DFT-r2SCAN run on TiN (Fm3̄m), uniaxial tension along [111] superimposed on a constant hydrostatic pressure of 4 GPa, other stress components relaxed, stress and strain relative to the hydrostatic state (remark: past the first instability in r2SCAN) finished: distance between the Ti-N neighbours that the load stretches most (at 32.5% tensile strain) = 2.306 Å, distance between the Ti-N neighbours that the load stretches most (at 35% tensile strain) = 2.326 Å, distance between the Ti-N neighbours that the load stretches most (at 37.5% tensile strain) = 2.347 Å, distance between the Ti-N neighbours that the load stretches most (at 40% tensile strain) = 2.367 Å, distance between the Ti-N neighbours that the load stretches most (at 42.5% tensile strain) = 2.387 Å, distance between the Ti-N neighbours that the load stretches most (at 45% tensile strain) = 2.407 Å